{"compound": "KLaHf₂O₆", "space_group": "Pmm2, No. 25", "method": "DFT-PBEsol", "average volume per atom [Å³/atom]": 13.6}
{"compound": "Zr₂CSe MAX phase", "method": "DFT-PBEsol", "average volume per atom [Å³/atom]": 15.9}